Computed values

PBEsol run on tetragonal PbTiO3 (P4mm), +1.5% uniaxial strain parallel to [110] (remark: doubtful) finished: low-frequency dielectric constant = 128.3; vs experimental value: unstrained PbTiO3 (tetragonal perovskite, P4mm): static permittivity = 200 (298 K)
PBEsol run on fluorite HfO2 finished: low-frequency dielectric constant = 36.1; vs experimental value: static permittivity = 22 (single crystal, 298 K, stabilized with 15% yttria)
PBE run on GaAl5N6 (P31m), +2% biaxial strain in the (11-20) plane, other dimensions held finished: low-frequency dielectric constant = 9.5
PBEsol run on Cd5ZnS6 (P3m1), -0.5% biaxial strain in the (0001) plane (remark: doubtful) finished: low-frequency dielectric constant = 9.5